Within HSE06, Sn on Hf's site next to interstitial N in monoclinic HfO2 (space group P21/c) (charge +2, spin 1/2, about C1 symmetry, nucleus: Hf with 7 O at 2.02 to 2.26 Å and 1 N at 2.94 Å, 2.94 Å from the atom with the most spin) (remark: the isotropic part lacks core polarization) is found to have an isotropic ¹⁷⁷Hf hyperfine coupling a of 22.3 MHz and an axial ¹⁷⁷Hf hyperfine coupling b (A∥ = a + 2b) of 1.46 MHz.